Computed values

tetragonal zinc thioaluminate (I-4) by r2SCAN → bulk modulus 52 GPa
tetragonal Mn₄NiIr (P4/mmm) by r2SCAN → net magnetic moment 0.00 μB/atom
LaTa4O12 (Im-3m) by r2SCAN (remark: the magnetic order is undecided) → largest atomic moment 0.09 μB, magnetisation 0.05 T, size of the spin polarisation at Fermi level 74 %, lead of parallel spins over the best other order 3 meV per magnetic atom
tetragonal GeSiSe₄ (I-4c2) by r2SCAN+rVV10 → net magnetic moment 0.00 μB/atom
monoclinic Ca₃Ga₃As₄ (P2₁/m) by r2SCAN → formation energy -0.93 eV/atom
rhombohedral AlRhO₃ (R-3) by r2SCAN → formation energy -2.02 eV/atom
Na2AuInAs2 (P21/m) by r2SCAN+rVV10 → density 6.30 g/cm³, energy above competing phases 76 meV/atom, cohesive energy 2.89 eV/atom, states at Fermi level 0.04 per eV per atom
monoclinic Y₂RuO₆ (C2) by r2SCAN (remark: the magnetic order is undecided) → largest atomic moment 1.05 μB, magnetisation 0.20 T, size of the spin polarisation at Fermi level 100 %, lead of parallel spins over the best other order 2 meV per magnetic atom
hexagonal Nb₂MoTe₄ (P6₃/m) by r2SCAN+rVV10 → net magnetic moment 0.00 μB/atom
Sr3BiO5 (P4/mmm) by r2SCAN → formation energy -2.23 eV/atom
monoclinic MgGa₂GeO₆ (P2/c) by r2SCAN → calculated least direct gap 1.64 eV
monoclinic BiB₂Se₆ (P2₁/c) by r2SCAN+rVV10 → calculated band gap 0.64 eV